Task: estimate the r2SCAN result for the Ru_Al + O_i defect complex in Al (space group Fm-3m) (108-atom host supercell, defects separated by 2.23 Å, no host atom adjacent to both, 3 aluminum atoms next to the oxygen).
Answer: shortest O-Al distance 1.81 Å

Q: What does r2SCAN give for O at the asymmetric 31° grain boundary (-5 -3 4)/(-3 2 1) in θ-CuAl2 (lowest-lying configuration found, 3.63 solute atoms nm⁻²) (remark: the solute changed the boundary's structure)?
A: The shortest O-Al distance is 1.77 Å and the mean Voronoi volume of the O solute atoms is 12.1 Å³.